Calculated properties

MgZnSSe (space group Pmm2), at 1 GPa | WC | calculated direct gap Eg,dir: 1.974 eV
ordered BaSe0.25Te0.75 (space group No. 65) | GW (G0W0@r2SCAN) | calculated direct gap Eg,dir: 2.678 eV
ordered Zn0.5Cd0.5Ga2O4 (space group No. 12), +1.2% shear deformation between [001] and [010] | B3LYP | calculated direct gap Eg,dir: 3.048 eV
MgZn2S3 (space group No. 156) | DD-r2SCANH | calculated direct gap Eg,dir: 4.172 eV
CdZn3SeTe3 (space group R3m), at 2 GPa | DFT-HSE06 | calculated direct gap Eg,dir: 1.898 eV
CdCN2 (space group No. 166), uniaxial [11-20] strain of +1.5% | HISS | calculated direct gap Eg,dir: 4.285 eV
GeSb2Se4 (space group No. 166) | rVV10 (remark: doubtful: the gap is so narrow that the bands may be crossed or inverted) | calculated direct gap Eg,dir: 0.038 eV
Ba3InN3 (space group No. 176), in the unit cell of Ba3GaN3 | DFT-r2SCAN | calculated direct gap Eg,dir: 0.688 eV